Simulation summary

compound & symmetry & case & functional & total net spin on boron atoms [electrons] & total net spin on nitrogen atoms [electrons] & total net spin on vanadium atoms [electrons] \\
\hline
BN & F-43m & vanadium (V, which isn't a vacancy) on B's site, charge 0, spin 1, about Td symmetry & DD-PBE0 on HSE06 geometries & 0.13 & 0.08 & 1.79 \\